Compound  Space group  System  Functional  Remark  Result
the reaction Co(CO)3(NO)* → Co(CO)2(NO)* + CO* on Co(0001)  -  -  RPBE//rev-vdW-DF2  a ligand is bound by another atom than usual; it probably has a faster way to split; no saddle, as the path falls straight to the products  energy of the proposed path's top above the adsorbed reactant 0.57 eV
hydroxylated monoclinic ZrO2(-111), with 4.5 bridging OH per nm²  -  band of the symmetric Si-C stretch of CH3 bonded to Si (one mode per cell) at the reacting site after the step O-H* + SiMe3(NMe2) → O-SiMe3* + HNMe2, 1.3 nm² cell  r²SCAN+rVV10  the product may have lower forms  mean length of the stretching bonds 1.867 Å; Cartesian force constant between the bond's two atoms (along the bond) 14.7 eV/Å²
BaTiO3  P4mm  (100) surface, tetragonal perovskite structure, 15.9 Å slab, relaxed in the 1×1 cell, cut between atomic planes 1.99 Å apart, with Ti and O outermost on one side and Ba and O on the other, on the side cut with Ti and O outermost, for the Ba atom 1.93 Å below the outermost atom  r2SCAN  in r2SCAN the structure is unstable, or nearly so, even before it's strained; may depend on the slab's thickness  outward displacement from the bulk site 0.09 Å; lateral displacement from the bulk site 0.02 Å; Bader charge 1.57 e; shortest Ba-O distance 2.708 Å
B4 zinc(II) oxide  -  N-on-O substitution neighboring a N-on-O substitution, most stable geometry for each charge state  HSEsol  the pair may not be bound; not checked against measurements  relaxation volume (charge -2, Fermi level at the valence band top) 2.1 Å³; relaxation volume (charge -2, Fermi level at the conduction band bottom) -2.6 Å³; slope of the formation energy with tensile biaxial strain in the (001) plane (charge -2, Fermi level at the valence band top) -6 meV/%; slope of the formation energy with tensile strain under uniaxial stress along [100] (charge -2, Fermi level at the valence band top, minimum over orientations) -9 meV/%; slope of the formation energy with tensile strain under uniaxial stress along [100] (charge -2, Fermi level at the valence band top, maximum over orientations) 2 meV/%
surface-fluorinated α-Al₂O₃(0001) bearing 15.3 bridge-bonded F per nm²  -  O atom (bonded to F and 2 Al of the surface) of reacted atomic O (turned into FO (with F from the slab, on Al)), at a coverage of 0.73/nm²  r²SCAN on r²SCAN+rVV10 geometries  other products may be lower  Bader charge of O (ground state) -0.70 e
a shorted capacitor of polar (Pca21) Hf0.5Zr0.5O2 (001) between Ni(001) electrodes  -  8 cation planes thick, ordered alloy, fcc Ni strained to fit the film, abrupt single-domain model, polarization counted from cubic fluorite  r²SCAN+rVV10  the same calculation in HSE06 missed its lab check  electron barrier (interface that the polarization points away from) 2.05 eV; electron barrier (interface that the polarization points toward) 2.21 eV; hole barrier (interface that the polarization points away from) 2.56 eV; hole barrier (interface that the polarization points toward) 2.39 eV
beta-Ga2O3  C2/m  Co on Ga's site, charge +1, spin 1/2, on the Ga site with 6 O at a mean 2.00 Å, about Cs symmetry, nucleus: Ga with 6 O at 1.92 to 2.13 Å, 3.09 Å from the atom with the most spin, mean of 2 alike  r²SCAN on HSE06 geometries  the isotropic part lacks core polarization; in a test radical the isotropic part was over 25% off the all-electron value  isotropic ⁶⁹Ga hyperfine coupling a 5.18 MHz; axial ⁶⁹Ga hyperfine coupling b (A∥ = a + 2b) 0.94 MHz
gaseous MoCl4(OiPr)  -  name: tetrachloro(isopropoxo)molybdenum  ωB97X-D3(BJ)  -  largest Cl-Mo-O angle 119 degrees
amorphous InGaZnO4 of low density (4.75 g/cm³)  -  In atom (neighbours O at 2.06, 2.11, 2.17, 2.19 and 2.25 Å; nearest metal Zn at 2.99 Å; 4.74 Å from the defect) at an O vacancy (charge +1; the missing O was bonded to 2 In and 1 Ga; nearest metals Ga at 1.8 Å, In at 2.3 Å, In at 2.6 Å, Zn at 2.7 Å and Ga at 3.1 Å)  HSE06 on r²SCAN geometries  a learned potential made the glass; this form is never the stable one in HSE06  net s spin on the atom (in its PAW sphere) 0.003 electrons; net p spin on the atom (in its PAW sphere) 0.002 electrons; net d spin on the atom (in its PAW sphere) 0.000 electrons
beta-silicon nitride  -  Pt in an interstitial position, most stable geometry for each charge state  DD-r²SCAN  not checked against measurements  transition level above valence band (0/-2) 4.77 eV; pressure coefficient of the transition level's height above the valence band (0/-2) 3 meV/GPa; pressure coefficient of the transition level's depth below the conduction band (0/-2) 11 meV/GPa
unsupported (101) nanosheet comprising 8 cationic layers of orthorhombic Pbcn-Hf₀.₅Zr₀.₅O₂  -  4.9 x 5.7 x 5.2 Å reference cell for hkl, interleaved Hf and Zr planes, uncovered surfaces  one-shot HSE06 on r²SCAN+rVV10 orbitals and geometries  not checked against measurements; it may have no barrier to the lower form; only metastable  surface energy (mean of both faces) 1.55 J/m2; energy relative to the bulk monoclinic (P21/c) phase 575.7 meV per cation
non-crystalline SiO₂ carrying 4.1 Si-CH₃ terminations per nm² of surface  -  O atom (in C5H8O2; bonded to C, and to Si of the surface) of reacted acetylacetone (enol) (turned into C6H11O2 (with CH3 from the slab, on Si)), at a coverage of 0.69/nm²  r²SCAN on r²SCAN+rVV10 geometries  one small patch, and a learned potential made the glass; other products may be lower  Bader charge of O (ground state) -1.41 e; Bader charge of O (with the core hole, counting its charge) -0.79 e; adsorbate's gain of Bader electrons with the core hole (which overstates the charge transfer) 0.23
germanium  #227  ordered alloy formed by replacing 1 out of every 2 Ge atoms with Sn, neutral GeSn supercell, space group F4̄3m, (111)[112̄] shear, all other stress components relaxed  PBEsol  -  true shear stress (at 1.4% shear strain) 0.34 GPa; true shear stress (at 3.5% shear strain) 0.83 GPa; true shear stress (at 7% shear strain) 1.57 GPa; true shear stress (at 10.5% shear strain) 2.20 GPa; true shear stress (at 14% shear strain) 2.66 GPa; true shear stress (at 17.5% shear strain) 2.99 GPa
loss of one H atom from adsorbed CCHCHO to the Ir(111) surface, leaving CCHCO* and H*  -  -  harmonic transition-state theory on r²SCAN+rVV10//rev-vdW-DF2  the same calculation in rev-vdW-DF2 missed its lab check on barriers  log10 of the forward rate constant in s⁻¹ (200 °C) 7.5; log10 of the forward rate constant in s⁻¹ (300 °C) 8.5; log10 of the forward rate constant in s⁻¹ (400 °C) 9.3; log10 of the backward rate constant in s⁻¹ (300 °C, per site at unit coverages) 6.3
monoclinic (P21/c) ZrO₂ where La and Y occupy 3.12% and 3.12% of the cation sites and compensating vacancies occupy 1.56% of the O sites  -  fully relaxed, single Zr₃₀LaYO₆₃ SQS  r2SCAN  not checked against measurements  mean optical permittivity 4.79
pristine Mo(110)  -  N atom (bonded to 2 C and Zr, and to Mo of the surface; one of 3 alike) of intact adsorbed ZrCp(NMe2)3, at a coverage of 0.89/nm²  RPBE ΔSCF on r²SCAN+rVV10 geometries  not checked against measurements  core-level N 1s binding-energy shift (relative to N bonded to 2 C and Zr in gaseous ZrCp(NMe2)3, after adding the adsorbate-free surface's work function) 0.44 eV